Within r²SCAN, La on Zr's site next to N on O's site in monoclinic ZrO2 (P21/c) is found to have a relative energy of the most stable configuration found at 4.63 Å separation (q = -2, closest pair set to zero) of -0.18 eV and a relative energy of the most stable configuration found at 4.94 Å separation (q = -2, closest pair set to zero) of -0.25 eV. A pair made of Al incorporated on the Hf sublattice and Ba incorporated on the Hf sublattice in monoclinic HfO₂ (No. 14) was studied in r²SCAN, where its relative energy of the most stable configuration found at 4.54 Å separation (q = -3, closest pair set to zero) equals 0.87 eV. Within r²SCAN, a pair made of F incorporated on the N sublattice and Si incorporated on the Ga sublattice in wurtzite GaN is found to have a relative energy of the most stable configuration found at 3.23 Å separation (q = +3, closest pair set to zero) of -0.55 eV, a relative energy of the most stable configuration found at 3.73 Å separation (q = +3, closest pair set to zero) of -0.66 eV, a relative energy of the most stable configuration found at 3.74 Å separation (q = +3, closest pair set to zero) of -0.66 eV and a relative energy of the most stable configuration found at 4.54 Å separation (q = +3, closest pair set to zero) of -0.75 eV.